{"compound": "CuPt-ordered Ga2PAs", "space_group": "R3m", "method": "GFN1-xTB (tight binding)", "ΔE relative to the P-4m2 configuration [meV atom⁻¹]": 3.197}
{"compound": "orthorhombic ZnCuO2", "space_group": "Ima2", "method": "revPBE", "remark": "doubtful", "ΔE relative to the P-4m2 configuration [meV atom⁻¹]": -4.986}
{"compound": "tetragonal Al2AsSb", "space_group": "P-4m2", "system": "chemically ordered, P222", "method": "DFT-PBEsol", "ΔE relative to the P-4m2 configuration [meV atom⁻¹]": 0.000}
{"compound": "orthorhombic ZnMgO2", "space_group": "Ima2", "method": "DFT-PBEsol", "ΔE relative to the P-4m2 configuration [meV atom⁻¹]": 1.436}
{"compound": "tetragonal AlLiI4", "space_group": "I4_1md", "method": "PBE+D3(BJ)", "ΔE relative to the P-4m2 configuration [meV atom⁻¹]": -149.2}
{"compound": "HfZr3O8", "space_group": "C2/c", "method": "DFT-PBE", "remark": "doubtful: it includes the strain energy of another functional's geometry", "ΔE relative to the P-4m2 configuration [meV atom⁻¹]": -0.116}
{"compound": "AlGaAs2", "space_group": "F-43m", "method": "PW91", "remark": "doubtful: it includes the strain energy of another functional's geometry", "ΔE relative to the P-4m2 configuration [meV atom⁻¹]": -0.830}
{"compound": "CuPt-ordered InGaSb2", "space_group": "R3m", "method": "PBE+D3", "ΔE relative to the P-4m2 configuration [meV atom⁻¹]": 5.953}
{"compound": "cubic In2SbAs", "space_group": "F-43m", "method": "DFT-PBEsol", "ΔE relative to the P-4m2 configuration [meV atom⁻¹]": 3.438}
{"compound": "tetragonal Hg4S3Te", "space_group": "P-4m2", "system": "chemically ordered, Pmm2", "method": "SevenNet-l3i5 (machine-learned potential)", "ΔE relative to the P-4m2 configuration [meV atom⁻¹]": 0.000}
{"compound": "cubic AlGaSb2", "space_group": "F-43m", "method": "DFT-PBE", "ΔE relative to the P-4m2 configuration [meV atom⁻¹]": -0.564}
{"compound": "orthorhombic AlInP2", "space_group": "Ima2", "method": "DFT-PBE", "ΔE relative to the P-4m2 configuration [meV atom⁻¹]": 7.379}
{"compound": "rhombohedral ScInN2", "space_group": "R3m", "method": "DFT-PBEsol", "ΔE relative to the P-4m2 configuration [meV atom⁻¹]": -3.593}
{"compound": "Al2PAs", "space_group": "Ima2", "method": "revPBE", "remark": "doubtful: it includes the strain energy of another functional's geometry", "ΔE relative to the P-4m2 configuration [meV atom⁻¹]": 0.787}
{"compound": "tetragonal ZnCdS2", "space_group": "P-4m2", "system": "chemically ordered, P222", "method": "DFT-PBE", "ΔE relative to the P-4m2 configuration [meV atom⁻¹]": 0.002}
{"compound": "orthorhombic GaAlP2", "space_group": "Ima2", "method": "DFT-r2SCAN", "remark": "doubtful: it includes the strain energy of another functional's geometry", "ΔE relative to the P-4m2 configuration [meV atom⁻¹]": -0.311}
{"compound": "TiSi3O8", "space_group": "P-4m2", "system": "Pmm2 order", "method": "r²SCAN+D3(BJ)-ATM", "ΔE relative to the P-4m2 configuration [meV atom⁻¹]": 0.000}
{"compound": "tetragonal PbSiGe2", "space_group": "P-4m2", "system": "chemically ordered, P222", "method": "DFT-PBE", "remark": "doubtful: it includes the strain energy of another functional's geometry", "ΔE relative to the P-4m2 configuration [meV atom⁻¹]": -0.057}
{"compound": "cubic Cd2SeS", "space_group": "F-43m", "method": "DFT-PBE", "ΔE relative to the P-4m2 configuration [meV atom⁻¹]": 1.956}
{"compound": "In3AlP4", "space_group": "I-42m", "method": "DFT-PBEsol", "ΔE relative to the P-4m2 configuration [meV atom⁻¹]": -5.925}
{"compound": "SnSi3Ge4", "space_group": "I212121", "method": "DFT-PBE", "ΔE relative to the P-4m2 configuration [meV atom⁻¹]": -6.802}
{"compound": "AlInSb2", "space_group": "R3m", "method": "SCAN", "remark": "doubtful: it includes the strain energy of another functional's geometry", "ΔE relative to the P-4m2 configuration [meV atom⁻¹]": 6.658}
{"compound": "tetragonal Ga2PN", "space_group": "P-4m2", "system": "chemically ordered, P222", "method": "MACE-MPA-0 (machine-learned potential)", "ΔE relative to the P-4m2 configuration [meV atom⁻¹]": 0.001}